| formula | symmetry | system | functional | electronic density of states near the Fermi level (within about 0.4 eV) [states/eV per atom] |
|---|---|---|---|---|
| BaPtN | P4₂/mmc | - | DFT-r2SCAN | 0.290 |
| Ti₆Co₇Al₁₆ | Fm-3m | neutral cobalt-on-titanium antisite, 29 atoms per supercell | DFT-PBEsol | 0.548 |
| Mo8P5 | Pm | neutral P vacancy (site 3 of 5), 26-atom cell | HSEsol | 0.486 |
| body-centered cubic V | - | - | MGGAC | 1.583 |